First-principles data

SiGe (F-43m) with N on 3.12% of the Si sites (7.3×10²⁰ cm⁻³), ordered alloy, periodic array of neutral dopants, at the undoped r2SCAN lattice, no spin-orbit coupling; LAK on r2SCAN geometries (remark: not checked against measurements); energy of the conduction valley at L relative to the band edge (undoped host): 0.451 eV
3-cation-layer free-standing (111) slab of cubic P-43m ZrO2, clean surface, symmetry-constrained; r2SCAN+rVV10 (remark: not checked against measurements; keeps its phase only while its symmetry is held); surface energy (mean of both faces): 1.39 J/m2; energy relative to the bulk monoclinic (P21/c) phase: 739.4 meV per cation; energy above the lowest structure found for this film: 8 meV per cation; magnitude of the difference between its faces' vacuum levels: 0.05 eV
bond scission in CH3NH2* giving CH3* and NH2* on C49-TiSi2(021) terminated by Si atoms (lattice constants a < c < b); r2SCAN+rVV10//rev-vdW-DF2 (remark: the same calculation in rev-vdW-DF2 missed its lab check); activation barrier from the adsorbed reactant: 1.39 eV; energy of the transition state relative to the gas-phase reactant: 0.27 eV
Si, diffusion of interstitial zinc, path: the lowest for long-range travel, charge 0; HSE06; migration barrier: 0.96 eV
cubic RhAl in No. 221, V_Al–N complex, N coordinated by 4 Al and 1 Rh, one Rh displaced from its lattice site onto the Al sublattice; r2SCAN; Bader charge of N: -2.15 e; Bader volume of N: 12.9 Å³
bare Al(111), C atom (bonded to 3 H and C; one of 2 alike) of intact adsorbed acetylacetone (enol), coverage 0.91 per nm²; RPBE ΔSCF on r2SCAN+rVV10 geometries (remark: its lab check passed, but had no case like this; the hole is probably overscreened in this small cell); core-level C 1s binding energy (from the Fermi level, calibrated to one measured line): 285.26 eV
(111)Si/SiO2 structure, interstitial H (charge -1; 0.6 Å into the amorphous SiO2 from the interface; nearest its centre are H at 0.0 Å, Si at 1.5 Å and O at 2.3 Å) in a stack; PBEsol on HSE06 geometries (remark: atoms' shifts narrowly missed their lab check; one small model of the interface); initial-state Si 2p binding-energy shift caused by the defect (one atom 1.5 Å from the defect's centre): -0.83 eV; initial-state O 1s binding-energy shift caused by the defect (one atom 2.3 Å from the defect's centre): -1.15 eV; initial-state Si 2p binding-energy shift caused by the defect (one atom 2.5 Å from the defect's centre, the lower in value of 2 sorts there): -1.03 eV; initial-state Si 2p binding-energy shift caused by the defect (one atom 2.5 Å from the defect's centre, the higher in value of 2 sorts there): -0.63 eV; initial-state O 1s binding-energy shift caused by the defect (one atom 2.6 Å from the defect's centre): -0.33 eV; initial-state O 1s binding-energy shift caused by the defect (one atom 2.7 Å from the defect's centre): -0.50 eV
an isolated pair of neutral Na and Mo atoms, lowest electronic state found, head-on collision, by centre-of-mass energy; scalar-relativistic ωB97M-V (remark: not checked against measurements); distance of closest approach (at 1 eV): 2.091 Å; distance of closest approach (at 3 eV): 1.870 Å; distance of closest approach (at 10 eV): 1.555 Å; distance of closest approach (at 30 eV): 1.264 Å; distance of closest approach (at 100 eV): 0.955 Å; distance of closest approach (at 300 eV): 0.700 Å